DFT-HSE06 predicts that the complex formed by a substitutional arsenic atom and a substitutional platinum atom in silicon-I (charge 0, spin 1/2, about Cs symmetry, nucleus: Pt with 3 Si at 2.31 to 2.33 Å and 1 As at 2.43 Å, part of the defect and with the most spin) (remark: transition-metal guests' couplings missed their lab check; much of the isotropic part may be the PAW potential's error; the orbital term is left out, and may be large) has an A$_{iso}$(¹⁹⁵Pt) of -319 MHz.
PBEsol on HSE06 geometries predicts that a platinum-for-silicon substitution in beta-silicon nitride (space group P6$_3$/m) (charge -3, spin 1/2, about C1 symmetry, nucleus: Pt with 4 N at 2.00 to 2.28 Å and 1 Si at 2.30 Å, part of the defect and with the most spin) (remark: transition-metal guests' couplings missed their lab check; much of the isotropic part may be the PAW potential's error; the orbital term is left out, and may be large) has an A$_{iso}$(¹⁹⁵Pt) of 2237 MHz.